PET-MAD-S 1.6 (machine-learned potential) run on NaLiZrF6 (P312) finished: E_f = -3.67 eV per atom
PBEsol run on SrPdCuZn (#160) finished: V/N = 20.8 Å3/atom
HISS run on Ta3VPt4 (#139) finished: computed band gap = 0.00 eV
HSE06 run on Ag4Zn2InGa (#65), +0.75% [001] uniaxial strain finished: V/N = 17.5 Å3/atom
r2SCAN run on BaSr5Si2O10 (#42), under biaxial strain of -1.2% in the (001) plane finished: computed min. direct gap = 4.333 eV
r2SCAN-L run on Hf4GeC2P (#187) finished: N(E) within ~0.2 eV of EF = 0.305 states/eV per atom
r2SCAN run on ScNiC2 (#38) finished: V/N = 10.6 Å3/atom
rigid-ion Morse (force field) run on Al2GeO5 (#63) (remark: doubtful: it relaxed to a cell whose proportions differ from the given one's by over 8%; without LO-TO splitting) finished: maximum zone-center phonon frequency (no LO-TO splitting) = 968 cm-1